Calculated properties

formula	symmetry	system	method	remark	result
rutile SnO2	P42/mnm	Sb on Sn's site next to Zn on Sn's site, charge -1, atom: Sb with 6 O at 1.94 to 2.04 Å, part of the defect	DFT-r2SCAN	-	Sb Bader charge q (ground state) 3.06 e
zinc-blende SiGe	F-43m	B_Si–Vac_Ge complex, chemically ordered alloy, total spin moment of 1 μ_B in the 0 charge state and 0 μ_B in the -1 charge state	HISS	the same atoms are lower as another defect; the spin is unsure; such values missed their lab check	ΔE_rel at q = 0, initial geometry q = -1 0.41 eV; Huang–Rhys S of the final charge state 0 after a vertical transition at the geometry of charge state -1 27; effective vibrational energy ħΩ of the charge 0 state along the 0/-1 configuration coordinate 15 meV; ΔE_rel at q = -1, initial geometry q = 0 0.31 eV; Huang–Rhys S of the final charge state -1 after a vertical transition at the geometry of charge state 0 22; effective vibrational energy ħΩ of the charge -1 state along the 0/-1 configuration coordinate 14 meV
hydroxylated monoclinic HfO2(-111), with 2.3 terminal OH and 2.3 bridging OH per nm²	-	reaction HfCl4 → HfCl3* + Cl*, 1.31 nm² cell, gas at 10 Pa	transition-state theory on rev-vdW-DF2//r2SCAN+rVV10	this method missed its lab check on sticking probabilities; a higher saddle may lie on the way; other bonds change too; the product can fall back, so it assumes a further step that takes 1 s	lg(r_net / s⁻¹) per site, competing pathways excluded, T = 150 °C -1.8; lg(r_net / s⁻¹) per site, competing pathways excluded, T = 250 °C -1.5; lg(r_net / s⁻¹) per site, competing pathways excluded, T = 350 °C -1.3; lg(r_net / s⁻¹) per site, competing pathways excluded, T = 450 °C -1.2
Ru(0001), with a quarter layer of O in hcp hollows (2×2)	-	surface Ru atom (bonded to 9 Ru, and to Cl of the adsorbate; 1.2 Å below the adsorbate-free surface's top heavy atom) beside intact adsorbed SiH2Cl2, coverage 0.99 per nm²	PBEsol ΔSCF on r2SCAN+rVV10 geometries	its lab check passed, but had no case like this; at best metastable, as a reacted form is lower	Ru 3d5/2 core-level binding energy relative to EF (calibrated against one experimental peak) 279.66 eV; Ru 3d5/2 relative binding energy (substrate line set to zero) -0.33 eV
the reaction Cu(acac)2* → Cu(acac)* + acac* on Al-terminated θ-CuAl2(001) precovered with 5.5 C2H5 per nm²	-	1.83 nm² cell, acac: acetylacetonate	rev-vdW-DF2	this method missed its lab check on clean surfaces' barriers; the surface itself rearranges; it may split as it lands; the layer rearranges into a higher form than its reference, and a lower one may exist; getting through the layer probably has a higher barrier	activation energy from the adsorbed reactant 0.03 eV
H interstitial near the amorphous HfO2/amorphous InGa3Zn2O8 interface	-	host a-InGa3Zn2O8, depth from interface 1: 0.2 Å, bonded neighbors: 1 O at q = +1, 1 Hf and 1 Zn at q = -1	TASK	one site in one model; shallow levels aren't counted	equilibrium charge state over the entire bandgap of amorphous InGa3Zn2O8 1 e
wurtzite aluminum nitride	P6_3mc	point defect Cr_i	DD-RSH-CAM	a lower state may be missing; less sure for a partly filled d or f shell; this method missed its lab check	(2+/3+) CTL above the VBM 2.52 eV; (2+/3+) CTL below the CBM 3.88 eV; (+/2+) CTL above the VBM 3.88 eV; (+/2+) CTL below the CBM 2.52 eV; (0/+) CTL above the VBM 5.58 eV; (0/+) CTL below the CBM 0.82 eV
XeF2 adsorbed on monolayer WSe2 (freestanding)	-	undissociated, 0.66 molecules/nm²	HSE06-D3//r2SCAN+rVV10	not checked against measurements	Ead (negative values indicate attraction to the surface) -0.39 eV
SiO2/strained-Si0.75Ge0.25(001) (in-plane lattice constant of Si)	-	O vacancy (charge 0; 2.7 Å into the amorphous SiO2 from the interface; nearest its centre are Si at 1.2 Å, Si at 1.5 Å and O at 2.1 Å) in a stack	PBEsol on HSE06 geometries	atoms' shifts narrowly missed their lab check; one small model of the interface; the alloy is an ordered stand-in	initial-state ΔBE(O 1s) due to the defect (single atom, lower ΔBE of 2 site types 3.8 Å from defect center) -0.05 eV; defect-induced O 1s core-level binding energy shift (initial-state approximation, single atom at 3.8 Å from the defect centre, higher-valued of 2 groups there) 0.04 eV; defect-induced Si 2p core-level binding energy shift (initial-state approximation, mean of 3 atoms at 3.9 Å from the defect centre) 0.02 eV
adsorbate-free Mo(110)	-	reaction WF6 → WF5* + F* (dissociative adsorption), cell cross-section 1.12 nm² parallel to the surface	r2SCAN+rVV10	not checked against measurements; other bonds change too	E(product) − E(separated reactants) -4.04 eV
hydrogenated amorphous silicon carbonitride (a-SiCN:H, 39 at.% H, Si36N22C28H54 cell)	-	reaction Si-N + HBr → Si-Br + H-N of one molecule with one Si-N bond, lowest located in a site search for this bond type	rev-vdW-DF2 on r2SCAN+rVV10 geometries	the same calculation in r2SCAN+rVV10 missed its lab check on reaction energies; the glass is a bond-switching model	product-state energy with the free molecule plus empty glass as the zero of energy (negative = more stable) -1.45 eV
gas-phase dissociative ionization e⁻ + AlCpCl → AlCl⁺ + Cp + 2 e⁻	-	-	PBE0-D3(BJ)//ωB97X-D3(BJ)	not checked against measurements	thermodynamic energy threshold E_thr at 0 K 10.88 eV
InGaZnO4 in the amorphous phase	-	O atom (of a hydroxyl; neighbours Zn at 2.02 Å (which has 5 O), Zn at 2.06 Å (5 O), In at 2.22 Å (6 O); H at 0.973 Å; 0.97 Å from the defect) at interstitial H (charge -1; as a hydroxyl; nearest metals Zn at 2.4 Å, Zn at 2.5 Å, Ga at 2.5 Å, Ga at 2.5 Å and In at 2.8 Å)	HSE06 ΔSCF on r2SCAN geometries	a learned potential made the glass; metals trap two of the electrons, and in HSE06 such forms are almost never as stable as charge +1; without the cell's charged background, about 0.2 eV higher per unit of positive charge	core-electron binding energy shift ΔCEBE of O 1s from the O mean in the defect-free film 1.01 eV
process TiO(g) + e⁻ → Ti(g) + O⁺(g) + 2e⁻	-	-	r2SCAN-D4//ωB97X-D3(BJ)	not checked against measurements; a ground state's spin is unsure	thermodynamic energy threshold E_thr at 0 K 21.35 eV
the reaction CH3CH(CH2)OH* → CH3CH(CH)OH* + H* on Co(0001)	-	-	rev-vdW-DF2	this method missed its lab check	activation energy from the adsorbed reactant 0.42 eV
the reaction CH2* → CH* + H* on Si-terminated C54-TiSi2(111)	-	-	r2SCAN+rVV10//rev-vdW-DF2	not checked against measurements	reaction energy with each species adsorbed separately -0.03 eV
a single Cu adatom on Cu(111)	-	-	r2SCAN+rVV10	-	shortest distance to an Cu atom at the transition state of the lowest-barrier hop 2.29 Å; zTS − z_top(clean) for the lowest-barrier hop 1.80 Å; net atomic charge from Bader analysis at the saddle of the easiest hop 0.04 e; size of the adatom's Hirshfeld spin moment at the activated state of the easiest hop 0.00 μ_B
S substituting for Co at the coincidence interface between O-terminated α-quartz SiO2(0001) and B20 CoSi(001)	-	Γ = 1/1.54 atoms/nm², 8:7 interface supercell, twisted by 0°, SiO2 lattice strained 2.9% and 1.8%	DFT-r2SCAN	this method missed its lab check; an idealized interface, with no sites tried inside the SiO2; the partner has distorted; the host has moments that may be an artifact; the interface was relaxed in a higher electronic state; a lower, rearranged form isn't counted; the conductor would break within itself first; the fracture surfaces are metastable; the bare oxygen-rich face may have a lower form	Rice-Wang change in cleavage work per impurity atom (negative when embrittling), impurity left on the CoSi side of the cleaved interface -1.42 eV; change in Griffith work of interfacial separation due to the solute, per unit area, solute on the CoSi free surface after cleavage -0.15 J/m2
first intermediate in the aqueous cleavage of the Ge-O bond of Ge(OH)3-OGe(OH)3 (a cluster model of GeO2) by acid hydrolysis with H3O⁺	-	3 further explicit waters, etchant at 1 mol/L, associative path; at this point: adduct	B3LYP-D4/C-PCM	-	internuclear distance of the scissile Ge–O bond to the leaving group 1.785 Å
α-cristobalite SiO2(101) with 4.9 single silanols per nm²	-	N atom (in C16H41N4Nb; bonded to H, 2 C and Nb; donating an H bond to O; N-C 1.48 to 1.50 Å, N-Nb 2.29 Å) of reacted Nb(NtBu)(NEt2)3 (turned into C16H41N4Nb (with H2 from the slab, on O)), coverage 0.61 per nm²	r2SCAN+rVV10	other products may be lower	N-H bond distance 1.06 Å; donated H-bond length (H···O) 1.66 Å; height above the topmost non-hydrogen atom of the adsorbate-free surface 1.9 Å
Os4Al13	C2/m	r2SCAN structure, axes b < c < a	r2SCAN + spin-orbit coupling + Boltzmann transport with a constant mean free path	the same calculation in r2SCAN missed its lab check; so anisotropic that a polycrystal's value can lie far from the mean	apparent carrier conc. n_Hall at 295 K (from magnitude of avg. RH) 0.941 ×10²² cm⁻³; ratio of Hall mobility to mean free path (in nm) at 295 K 2.46 cm² V⁻¹ s⁻¹
β2(2×4) reconstruction of otherwise bare GaAs(001)	-	reaction PH3(g) + CH3* → PH2* + CH4(g) (exchange with a surface group; the molecule's H atom bonds to the surface group's C atom, and the rest of the molecule stays on the surface) at a surface Ga atom at the trench's edge, with an H-terminated As neighbour, 2.55 nm² supercell	RPBE//r2SCAN+rVV10	not checked against measurements	surface reaction barrier from the adsorbed reactant, E_act 1.52 eV; relative energy of the transition state (zero = separated reactants) 1.38 eV; reverse activation energy from the adsorbed products 1.31 eV
gaseous IrCl(CO)3⁺	-	doublet, cation of: tricarbonylchloroiridium	ωB97X-D3(BJ)	-	distance between Ir and Cl 2.247 Å; smallest iridium–carbon internuclear separation (central atom to ligand) 1.952 Å; longest center-to-ligand Ir–C distance 1.992 Å; smallest angle between two Ir–C bonds at the same Ir atom 93 deg; widest angle at iridium between two Ir–C bonds 174 deg; smallest angle subtended at iridium by its carbon and chlorine neighbours 87 deg
molybdenite (molybdenum disulfide)	P6_3/mmc	point defect Ru_i	DD-RSH-CAM	a lower state may be missing; a charge may not be stable; this method missed its lab check	q_min (lowest stable charge state) -2 e
the reaction SiH3SiH2SiH2* → SiH2SiH2* + SiH3* on Si-terminated MnP-type RhSi(011) (axes b < a < c)	-	-	RPBE//rev-vdW-DF2	not checked against measurements	reaction energy with each species adsorbed separately -0.84 eV
the reaction BF* + H* → HF* + B* on W(110)	-	-	harmonic transition-state theory on r2SCAN+rVV10//rev-vdW-DF2	the same calculation in rev-vdW-DF2 missed its lab check on barriers; only an estimate, as no saddle converged	200 °C forward rate constant per site at unit coverages, log10(k/s⁻¹) -14.3; 300 °C forward rate constant per site at unit coverages, log10(k/s⁻¹) -9.4; 400 °C forward rate constant per site at unit coverages, log10(k/s⁻¹) -5.9; log10 of the reverse rate constant in s⁻¹ at 300 °C, per site at unit coverages 8.3
Si vacancy near the interface of HfO2/SiO2 on Si0.75Ge0.25(001) strained to Si	-	7.3 Å into the Si0.75Ge0.25 from interface 1, the upper (001) face of Si0.75Ge0.25 against SiO2, at a site bonded to 2 Ge + 2 Si	DFT-HSE06	one site in one model; one charge is only metastable; not converged with the cell's size; a charge may be bound only by the small cell; an unsure charge correction; this method missed its lab check	E(-2/-4) − EV, with EV of Si0.75Ge0.25 -0.50 eV; trap depth below the Si0.75Ge0.25 conduction band edge, -2/-4 transition 1.42 eV; trap energy ET − EV for the -2/-4 transition, with respect to the a-SiO2 valence band 3.74 eV; (-2/-4) charge transition level below the CBM of amorphous SiO2 3.73 eV; trap energy ET − EV for the -2/-4 transition, with respect to the a-HfO2 valence band 2.98 eV; (-2/-4) charge transition level below the CBM of amorphous HfO2 2.58 eV
amorphous multicomponent oxide with In, Ga and Zn cations in a mole ratio of 3:1:2	-	Ga atom (bonded to 4 O; 3.08 Å from the defect) at interstitial H (charge +1; as a hydroxyl; nearest metals Zn at 2.5 Å, Ga at 2.5 Å, In at 2.6 Å, In at 2.8 Å and In at 2.9 Å)	HSE06 on r2SCAN geometries	such values missed their lab check; a learned potential made the glass	⁷¹Ga NMR quadrupolar coupling parameter C_Q 12.3 MHz
gaseous SnH2Me2	-	-	PBE0-D3(BJ)	-	total dipole moment 0.77 D; highest occupied molecular orbital (HOMO) energy -8.04 eV; calculated HOMO-LUMO energy gap 7.80 eV; zero-point energy (ZPE) 224.2 kJ/mol; standard molar entropy at 298 K 330 J/(mol K); calculated harmonic wavenumber of the strongest IR absorption band 1910 cm⁻¹
[Ga(C2H8N2)(H2O)4]³⁺ dissolved in water	-	octahedral, singlet, ligand bound by 2 amine N; ligand, in any protonation state: ethylenediamine	ωB97M-V/SMD//B3LYP-D4 with no outer waters	-	IAO charge on Ga 1.34 e; intrinsic atomic orbital charge on the ethylenediamine ligand 0.67 e; mean net charge per inner-sphere water molecule in the intrinsic atomic orbital basis 0.25 e; maximum hydrogen IAO charge 0.455 e
single Ta atom on freestanding pristine monolayer 1T-TiS2	-	at the relaxed adatom position	r2SCAN+rVV10	the spin state depends on the k-mesh	atomic moment of tantalum by Hirshfeld analysis 0.47 μ_B; total spin moment M_tot 0 μ_B
atomic bromine adsorbed on Si-terminated NbSi2(10-12)	-	-	rev-vdW-DF2	-	zero-point energy change on adsorption (ΔZPE) 0.02 eV; q_ads (Bader) -0.58 e; work function shift on adsorption at 1 adsorbate per 1.53 nm² -0.10 eV; highest harmonic vibrational frequency of the adsorbate 165 cm⁻¹